First-principles data

According to r2SCAN, monoclinic ScLiP2O7 in C2 has a formation enthalpy of -2.84 eV atom⁻¹.